Computed values

unsupported (010) nanosheet comprising 6 cationic layers of orthorhombic Pca21-HfO2, polar axis along c, each face with 1 extra O in peroxide form per 26 Å² surface cell
functional: r²SCAN on r²SCAN+rVV10 geometries
remark: not checked against measurements; the bare film is only metastable
energy of the peroxide-bearing film minus that of the bare film and the O2 consumed, per added O: 0.073 eV